Formula  Symmetry  System  Functional  Remark  Result
RhCp(CO)2 adsorbed on Rh(100)  -  -  r²SCAN+rVV10//rev-vdW-DF2  the same calculation in rev-vdW-DF2 missed its lab check; an adsorbate's ring lies on the surface, and has nearly left its metal  chemisorption or physisorption energy (negative if bound) -4.75 eV; formation energy ΔE_f with respect to solid rhodium and gaseous CH₄, H₂O and H₂ 6.69 eV
ordered Hf₀.₅Zr₀.₅O₂  Pc, monoclinic  F substitutional on O neighboring a F substitutional on O, polar orthorhombic phase, Hf and Zr in alternate (001) planes, charge +1, spin 1/2, on the O site with 1 Hf and 2 Zr at a mean 2.11 Å and the O site with 2 Hf and 1 Zr at a mean 2.11 Å, about C1 symmetry, nucleus: F with 2 Hf at 2.14 to 2.28 Å and 1 Zr at 2.33 Å, part of the defect, 2.33 Å from the atom with the most spin  r²SCAN on HSE06 geometries  this charge is never the stable one; in a test radical the isotropic part was over 25% off the all-electron value  a_iso(¹⁹F) 16.6 MHz; ¹⁹F dipolar hyperfine coupling T (A∥ = A_iso + 2T) 3.53 MHz
bare ruthenium (0001) substrate  -  band of the skeletal bend at CH bonded to two C and Ru (mixed with the antisymmetric Ru-C stretch of CH bonded to two C and Ru; the 3rd highest in wavenumber of 4 such; 2 modes per cell) at the reacting site after the step RuCp2 → C10H9Ru* + H* (RuCp2 dissociates at a C-H bond of a ring), simulation cell of 1.0 nm²  PBEsol  such values missed their lab check in r2SCAN+rVV10; the product may have lower forms  intensity-weighted ⟨ν̃_harm⟩ 593 cm^-1
dissociation of adsorbed CH₃CH(CH₃)OH into adsorbed CH₃C(CH₃)OH and H on Mo(110) with 2.3 preadsorbed Cp ligands per nm²  -  A = 1.75 nm²  harmonic transition-state theory on optB88-vdW//rev-vdW-DF2  the same calculation in rev-vdW-DF2 missed its lab check on clean surfaces' barriers; may be too fast, as any rise to the separated fragments isn't counted  log10 of the rate constant of the forward reaction in s⁻¹ at 200 °C 3.6; log10 of the rate constant of the forward reaction in s⁻¹ at 300 °C 5.2; log10 of the rate constant of the forward reaction in s⁻¹ at 400 °C 6.3
the aqueous cleavage of the Ge-Si bond of Ge(SiH3)3-SiH3 (a cluster model of SiGe) by HF with H3O⁺  -  3 further explicit waters, etchant at 1 mol/L, its parts already together, direct path with no adduct  ωB97M-V/SMD//B3LYP-D4  this method missed its lab check  E_el(reactant complex) − E_el(separated reactants) -20.5 kJ mol⁻¹; ΔE_el of the TS relative to the separated reactants, concerted Ge-F formation, Ge-Si breaking and 3 H transfers 148.0 kJ mol⁻¹; product complex (PC) electronic energy relative to infinitely separated reactants -18.4 kJ mol⁻¹
Hf₀.₅Zr₀.₅O₂ in the tetragonal P42/nmc structure with Tm replacing 12.5% of the cations, charge-balanced by vacancies on 3.12% of the O sites  -  fully relaxed Hf₁₄Zr₁₄Tm₄O₆₂ supercell, one special quasi-random structure  r²SCAN+rVV10  this method missed its lab check; the tetragonal cell is distorted, and is tetragonal only on average  direction-averaged clamped-strain static permittivity 32.0; lowest principal static dielectric constant at constant strain 22.7; middle eigenvalue of the static dielectric tensor at fixed strain 35.4; highest principal static k value at fixed strain 37.8
near-interface arsenic dangling bond (backed by two gallium atoms and one aluminum atom) in a stack of Al₂O₃ on arsenic-terminated GaAs(001)  -  1.0 Å into the GaAs from interface 2, the lower As-terminated (001) face of GaAs against Al2O3, total charge 0, reaction: As• + NH3 → As-NH2 + H  LC-ωPBE  one path at one site in one model; the released atom ends up bonded, not free; not checked against measurements  forward activation energy 1.29 eV; E_TS − E_FS 1.61 eV; energy difference between final and initial states, E_f − E_i -0.32 eV
SiBr₂I* → SiBr₂* + I* on the Mo/Si-terminated (110) surface of tetragonal MoSi₂  -  -  r²SCAN+rVV10//rev-vdW-DF2  not checked against measurements  reaction energy with each species adsorbed separately -0.27 eV
Cl-substituted Al site at the metastable Al-terminal θ-CuAl₂(001)–N-terminal WC-type TaN(0001) coincidence-lattice interface  -  most open Al site, solute density 1/1.08 nm⁻², coincidence cell 3:15, twist 15°, ε(TaN) = 0.1%, -3.7%  r2SCAN  not checked against measurements; an idealized interface, with no sites tried inside the TaN; the clean interface may be only metastable; may depend strongly on the coverage; a lower structure may exist  E_seg relative to a substitutional site in bulk CuAl₂ (negative if bound) -0.68 eV
α-quartz silica  P3₂21, trigonal  Zr substitutional on Si neighboring a S substitutional on O, charge +1, spin 1/2, about C1 symmetry, nucleus: O with 2 Si at 1.60 to 1.62 Å, 3.05 Å from the atom with the most spin, the lower in isotropic coupling's size of 2 such  PBEsol on HSE06 geometries  -  ¹⁷O A_iso -1.80 MHz; anisotropic part b of the ¹⁷O hyperfine interaction (A∥ = a_iso + 2b) -3.15 MHz; e²qQ/h for ¹⁷O -4.71 MHz; N↑ − N↓ in the atom's Voronoi cell 0.019 electrons
gas-phase insertion pathway from SiH₂I₂ + GeH₂ to GeH₃SiHI₂  -  -  transition-state theory with Eckart tunneling on PBE0-D3(BJ)//ωB97X-D3(BJ)  the same calculation in ωB97M-V missed its lab check on rates; part of the path wasn't followed, so the barrier may be higher; overstated, as the saddle lies below the reactants; may be far slower at low pressure  log10(k_∞/cm³ molecule⁻¹ s⁻¹) at 100 °C -9.6; log10(k_∞/cm³ molecule⁻¹ s⁻¹) at 200 °C -9.9; log10(k_∞/cm³ molecule⁻¹ s⁻¹) at 300 °C -10.4; log10(k_∞/cm³ molecule⁻¹ s⁻¹) at 400 °C -10.8
conversion of CH₃C(O)OOH and SiH₂(OH)(SiH₃) to CH₃COOH and SiH(OH)₂(SiH₃) in an aqueous medium  -  purely implicit solvation in pure water, undissociated molecules at 1 M  ωB97M-V/SMD//B3LYP-D4  checked against only a few measurements  Gibbs free energy of reaction at 25 °C -439.3 kJ mol⁻¹; E_el(products) − E_el(reactants) -448.3 kJ mol⁻¹
cubic zinc sulfide  -  Ti substitutional on Zn  HSE06  less sure for a partly filled d or f shell; the host's gap may be too narrow; this method missed its lab check  (2+/1+) charge transition level above the VBM 0.61 eV; (2+/1+) charge transition level below the CBM 2.77 eV; (1+/0) charge transition level above the VBM 1.88 eV; (1+/0) charge transition level below the CBM 1.49 eV
oxygen vacancy with incorporated hydrogen near the interface between amorphous HfO₂ and the amorphous SiO₂ beneath it  -  d_int = 2.7 Å (in a-HfO₂, from interface #1)  r2SCAN  one site in one model; includes a wider rearrangement of the stack; a lower structure may be missing; not checked against measurements  E_b(H) referenced to H interstitial 3.8 Å inside a-HfO₂, bound > 0, E_F = midgap of a-HfO₂ -0.29 eV
reaction Al(CH3)3* → Al(CH3)2* + CH3* on Al-terminated RuAl(100) precovered with 1.2 (EtCp) per nm²  -  A = 1.61 nm²  optB88-vdW//rev-vdW-DF2  the same calculation in rev-vdW-DF2 missed its lab check on clean surfaces' barriers; the barrier may be too high, as the path starts above the reactants' lowest state; the saddle has no imaginary mode on a rigid slab; the layer rearranges into a higher form than its reference, and a lower one may exist; the search may have missed a lower arrangement of the layer  activation energy from the adsorbed reactant 0.46 eV; apparent activation barrier, referenced to the gas-phase reactant -1.03 eV
rutile tin dioxide  -  Zn substitutional on Sn neighboring a Ga substitutional on Sn, charge -2, spin 1/2, about Cs symmetry, nucleus: Sn with 6 O at 1.99 to 2.14 Å, 2.14 Å from the atom with the most spin  HSE06  -  N↑ − N↓ in the atom's Voronoi cell -0.006 electrons; s-orbital spin population in the atom's PAW sphere -0.004 electrons; p-orbital spin population in the atom's PAW sphere -0.008 electrons; integrated d spin density inside the atomic PAW sphere -0.002 electrons; f-electron spin density integrated over the atomic PAW sphere 0.002 electrons
third intermediate in the aqueous cleavage of the Si-N bond of Si(NH2)F2-N(SiH3)2 (a cluster model of silicon nitride) by H3PO4 with H3O⁺  -  3 further explicit waters, etchant at 1 mol/L, its parts already together, associative path; at this point: adduct  B3LYP-D4/C-PCM  -  internuclear distance of the scissile Si–N bond to the leaving group 1.940 Å
Ti5Si3  P63/mcm  Nb migration by the vacancy mechanism, on Ti's site, paired with a vacancy of Ti  r2SCAN  -  magnetic moment of Nb at the transition state 0 μB; V_rel (saddle point) 5.5 Å3; shortest Nb–Ti separation in the transition-state geometry 2.57 Å; shortest Nb–Si separation in the transition-state geometry 2.63 Å
hafnium nitride  Fm-3m, cubic  isolated [100] nanowire with a diameter of 1.02 nm, made, 32 atoms per unit cell, composition Hf₁₆N₁₆, T = 300 K, transport along the wire axis  PBEsol on rescaled r²SCAN geometries  not checked against measurements  conductance in the ballistic limit 10.3 G₀; ballistic Landauer conductance per cross-sectional area G/A 0.995 ×10¹⁵ S/m²; conductance per unit cross section relative to bulk in the ballistic limit 0.923; σ/σ_bulk (same constant τ) 0.545
amorphous In-Zn mixed oxide with a molar In-to-Zn ratio of 1:2  -  O atom (bonded to 4 Zn; 2.94 Å from the defect) at an O vacancy (charge 0; the missing O was bonded to 2 In and 2 Zn; nearest metals In at 1.7 Å, Zn at 2.1 Å, Zn at 2.4 Å, In at 2.6 Å and Zn at 3.2 Å)  LAK on r²SCAN geometries  such values missed their lab check; a learned potential made the glass; it may ionize in a larger cell  oxygen-17 quadrupolar coupling C_Q 2.15 MHz
adsorbate-free Ir(111) surface  -  ordered monolayer of the alcohol C8H18O (R-OH → RO* + ½ H2, R = octyl)  BEEF-vdW on rev-vdW-DF2 geometries  not checked against measurements; a thicker slab probably binds a little more strongly; a small difference, which magnifies errors  ΔE_rxn per additional molecule for a coverage change from 3.93 to 4.49 nm⁻² (exothermic if negative) -0.4 eV; ΔE_rxn per additional molecule for a coverage change from 4.49 to 5.24 nm⁻² (exothermic if negative) 0.8 eV
splitting of chemisorbed Al(CH₂CHCH₂)I₂ into adsorbed Al(CH₂CHCH₂)I and an iodine adatom on Al-terminated NiAl(100)  -  -  rev-vdW-DF2  -  Al-I separation at the saddle point for the dissociating bond 4.38 Å; absolute value of the transition-state imaginary frequency, frozen slab 13 cm^-1; net Bader charge of the adsorbate at the transition state -2.59 e; ZPE difference between transition state and initial state -0.01 eV
the gas-phase dissociative ionization e⁻ + TaCl(NMe2) → TaCl + NMe2⁺ (rearranged) + 2 e⁻  -  -  PBE0-D3(BJ)//ωB97X-D3(BJ)  not checked against measurements; a ground state's spin is unsure  E_th (thermochemical, 0 K) 10.19 eV
TaC  Fm-3m  Bi on C's site, rich limits set by the pure elements or spontaneous vacancies, ignoring other compounds  RPBE on r²SCAN geometries  not checked against measurements; may not be converged with the cell's size  Bi impurity formation energy in the Ta-rich limit, referenced to bulk Bi 9.89 eV; Bi impurity formation energy in the C-rich limit, referenced to bulk Bi 10.30 eV